With r2SCAN+DMFT at 600 K, paramagnetic, we obtain for Ti4GaN3 (P6_3/mmc) a DMFT mass enhancement 1/Z of 1.17, a DMFT-calculated electronic heat capacity coefficient per f.u. of 4.5 mJ/(mol K²), a DMFT instantaneous local magnetic moment of 1.507 Bohr magnetons, a long-lived local magnetic moment (DMFT) of 0.09 Bohr magnetons and a PM-state E_gap (DMFT) of 0.0 eV.

Calculations on Ir2Bi5O12 (C2/m) with r2SCAN+DMFT at 600 K, paramagnetic yield a DMFT mass enhancement 1/Z of 1.29, a DMFT-calculated electronic heat capacity coefficient per f.u. of 12.9 mJ/(mol K²), a largest unscreened (instantaneous) local moment along one axis within DMFT of 1.35 Bohr magnetons, a largest long-lived local moment along one axis in paramagnetic DMFT of 0.26 Bohr magnetons and a PM-state E_gap (DMFT) of 0.0 eV.

With r2SCAN+DMFT at 600 K, paramagnetic, we obtain for HfTaN (P4/nmm) a DMFT mass enhancement 1/Z of 1.04, a DMFT-calculated electronic heat capacity coefficient per f.u. of 3.2 mJ/(mol K²), a DMFT instantaneous local magnetic moment of 1.649 Bohr magnetons, a long-lived local magnetic moment (DMFT) of 0.10 Bohr magnetons and a PM-state E_gap (DMFT) of 0.0 eV.

Calculations on W3HfN4 (Pm-3m) with PBEsol+DMFT at 600 K, paramagnetic yield a DMFT mass enhancement 1/Z of 1.18, a DMFT-calculated electronic heat capacity coefficient per f.u. of 11.9 mJ/(mol K²), a DMFT instantaneous local magnetic moment of 1.64 Bohr magnetons, a long-lived local magnetic moment (DMFT) of 0.18 Bohr magnetons and a PM-state E_gap (DMFT) of 0.0 eV.

With r2SCAN+DMFT at 600 K, paramagnetic, we obtain for Ti6N5 (C2/m) a DMFT mass enhancement 1/Z of 1.17, a DMFT-calculated electronic heat capacity coefficient per f.u. of 15.7 mJ/(mol K²), a DMFT instantaneous local magnetic moment of 1.469 Bohr magnetons, a long-lived local magnetic moment (DMFT) of 0.08 Bohr magnetons and a PM-state E_gap (DMFT) of 0.0 eV.

With PBEsol+DMFT at 600 K, paramagnetic, we obtain for CaCuO2 (P4/mmm) a DMFT mass enhancement 1/Z of 2.09, a DMFT-calculated electronic heat capacity coefficient per f.u. of 3.9 mJ/(mol K²), a DMFT instantaneous local magnetic moment of 0.792 Bohr magnetons, a long-lived local magnetic moment (DMFT) of 0.24 Bohr magnetons and a PM-state E_gap (DMFT) of 0.0 eV. Experimentally, it has a band gap of 1.5 eV.

Calculations on Tm5TaN6 (C2/m) with r2SCAN+DMFT at 600 K, paramagnetic (remark: 4f moments left out; 4f levels left out) yield a DMFT mass enhancement 1/Z of 1.03, a DMFT-calculated electronic heat capacity coefficient per f.u. of 4.9 mJ/(mol K²), a DMFT instantaneous local magnetic moment of 1.481 Bohr magnetons, a long-lived local magnetic moment (DMFT) of 0.07 Bohr magnetons and a PM-state E_gap (DMFT) of 0.0 eV.